Simulation summary

## 4H-SiC, pair made of Si-site B and C-site O (B$_\text{Si}$–O$_\text{C}$), 4H polytype, charge 0, spin 1/2, on the hexagonal site of C and the quasi-cubic site of Si, about Cs symmetry, nucleus: C with 4 Si at 1.88 to 1.90 Å, 4.4 Å from the atom with the most spin, mean of 2 alike
HSE06 hybrid DFT results
¹³C isotropic hyperfine parameter a$_{iso}$: 24.9 MHz
dipolar ¹³C hyperfine coupling constant T (A∥ = a$_{iso}$ + 2T): 0.86 MHz
site spin magnetisation (Voronoi-cell integration): 0.012 electrons
s contribution to the site's PAW-sphere spin magnetisation: 0.004 electrons
p-orbital spin population in the atom's PAW sphere: 0.004 electrons